DFT results

When an O atom (bonded to 1 In, 2 Ga and 1 Zn; 2.93 Å from the defect) at an O vacancy (charge 0; the missing O was bonded to 1 In, 1 Ga and 1 Zn; nearest metals Zn at 1.7 Å, Ga at 1.7 Å, In at 2.5 Å, Ga at 2.6 Å and In at 2.9 Å) in amorphous InGaZnO$_{4}$ is calculated with DFT (r2SCAN) (remark: such values missed their lab check; a learned potential made the glass; includes a lasting rearrangement of the glass; the sign means little, as η is near 1), the oxygen-17 quadrupolar coupling C_Q is -2.04 MHz and the asymmetry parameter η of the electric field gradient tensor is 0.96.